Computed values

Task: estimate the HSE06 on r2SCAN geometries result for an O atom (bonded to 2 Ga and 1 Zn; 3.53 Å from the defect) at an O vacancy (charge 0; the missing O was bonded to 1 In and 3 Zn; nearest metals In at 1.4 Å, Zn at 1.7 Å, Zn at 2.1 Å, Zn at 2.4 Å and Ga at 3.7 Å) in amorphous InGaZnO4 generated with a cooling rate of 270 K/ps (remark: such values missed their lab check; a learned potential made the glass).
Answer: quadrupole coupling C_Q of ¹⁷O 5.80 MHz